{"formula": "PtV2Ta", "sg": "No. 40", "xc": "r²SCAN", "Fermi-level density of states g(EF) in the presence of SOC [per eV per atom]": 0.85, "cohesive energy with SOC [eV per atom]": 5.97}
{"formula": "Ir2Y3Ge4", "sg": "No. 12", "xc": "r²SCAN", "Fermi-level density of states g(EF) in the presence of SOC [per eV per atom]": 0.44}
{"formula": "PtAg", "sg": "Pmmn", "xc": "r²SCAN", "Fermi-level density of states g(EF) in the presence of SOC [per eV per atom]": 0.41}
{"formula": "Pd4Au3Al", "sg": "I4/mmm", "xc": "r²SCAN", "Fermi-level density of states g(EF) in the presence of SOC [per eV per atom]": 0.19}
{"formula": "Sn3Ge2Te6", "sg": "No. 166", "xc": "r2SCAN+rVV10", "Fermi-level density of states g(EF) in the presence of SOC [per eV per atom]": 0.43}
{"formula": "ZnAuAg2Ca4", "sg": "No. 166", "xc": "r²SCAN", "Fermi-level density of states g(EF) in the presence of SOC [per eV per atom]": 0.71}
{"formula": "Au4PtPd", "sg": "No. 38", "xc": "r²SCAN", "Fermi-level density of states g(EF) in the presence of SOC [per eV per atom]": 0.34}
{"formula": "Ta2PtS7", "sg": "C2/m", "xc": "r2SCAN+rVV10", "Fermi-level density of states g(EF) in the presence of SOC [per eV per atom]": 0.09, "cohesive energy with SOC [eV per atom]": 5.13}